Q: What does PBE give for orthorhombic Ti4CN3 (Cmmm) (uniaxial strain ∥ [001]: +0.8%)?
A: The volume is 9.8 Å³ per atom.

Q: What does PBEsol give for tetragonal BAlN2 (P-4m2)?
A: The volume is 8.1 Å³ per atom.

Task: estimate the PBE result for Sm2PrNi20P6 (Fm-3m).
Answer: volume 12.7 Å³ per atom

Task: estimate the rigid-ion Morse (force field) result for orthorhombic ordered Sn0.75Si0.25O2 (Cmmm) (uniaxial strain ∥ [001]: +1%).
Answer: volume 11.0 Å³ per atom

Task: estimate the optB88-vdW result for hexagonal CrTaS4 (P-6m2) (at a pressure of 2 GPa).
Answer: volume 17.5 Å³ per atom

Task: estimate the PBEsol result for cubic ReNiBi (F-43m).
Answer: volume 18.3 Å³ per atom

Task: estimate the PW91 result for rhombohedral RuNi (R-3m).
Answer: volume 12.5 Å³ per atom

Q: What does PET-MAD-S 1.6 (machine-learned potential) give for rhombohedral Nb5CN4 (R-3m)?
A: The volume is 11.0 Å³ per atom.

Task: estimate the MACE-MPA-0 (machine-learned potential) result for hexagonal Tl3Cl2I (P-6m2).
Answer: volume 38.4 Å³ per atom

Q: What does rVV10 give for trigonal Sc2Ge2Se2S3 (P3m1)?
A: The volume is 22.6 Å³ per atom.

Task: estimate the PET-OMat-S (machine-learned potential) result for NiAs-type titanium arsenide (starting from the NiAs-type structure).
Answer: volume 17.8 Å³ per atom

Task: estimate the GFN1-xTB (tight binding) result for In4GaP2As3 (R3m).
Answer: volume 26.3 Å³ per atom